First-principles data

When Pb2SnHgSe4 in P2/m, No. 10 is calculated with MACE-MPA-0 (machine-learned potential), the volume is 27.8 Å³ per atom. We ran r²SCAN on LiSr2AuO4 in P4/mmm, No. 123 (-1% biaxial strain in the (001) plane) and found that its volume is 13.7 Å³ per atom. We ran GGA-PBEsol on LiNaTa2O6 in Amm2, No. 38 (remark: without LO-TO splitting) and found that its highest zone-center phonon is 906 cm⁻¹. When Fe3GaGe2 in P6/mmm, No. 191 is calculated with PET-OMat-S (machine-learned potential), the lowest optical phonon at the zone centre (negative if imaginary) is 82.81 cm⁻¹.